Calculations on MoGeSi in Cmcm with MACE-MPA-0 (machine-learned potential) yield a volume of 14.5 Å³ per atom.
Calculations on PtAg3 in Pm-3m with PBEsol yield a volume of 16.1 Å³ per atom.